DFT results

Task: estimate the PBEsol result for Y2SbAs (R-3m) (compare: mixture).
Answer: GGA-PBEsol atomic volume 26.07 Å3/atom and PBEsol formation energy -1.386 eV/atom

Task: estimate the PBEsol result for Nb$_{3}$Ni$_{2}$Si (Fd$\bar{3}$m) (compare: mixture).
Answer: GGA-PBEsol atomic volume 14.19 Å3/atom and PBEsol formation energy -0.445 eV/atom

Q: What does PBEsol give for YPt$_{2}$Pb (P6$_{3}$/mmc) (compare: mixture)?
A: The GGA-PBEsol atomic volume is 20.56 Å3/atom and the PBEsol formation energy is -0.767 eV/atom.

Task: estimate the PBEsol result for Lu3Ni2TaO9 (P212121) (compare: mixture).
Answer: GGA-PBEsol atomic volume 10.98 Å3/atom, PBEsol formation energy -2.661 eV/atom and maximum local magnetic moment (PBEsol) 1.40 μ_B